{"compound": "structurally amorphous Ru65Nb35", "system": "prepared by the melt-quenching technique", "method": "GGA-PBEsol", "remark": "a learned potential made the glass", "typical distance from Nb to the nearest Nb [Å]": 2.95, "typical distance from Nb to the nearest Ru [Å]": 2.55, "typical distance from Ru to the nearest Ru [Å]": 2.55}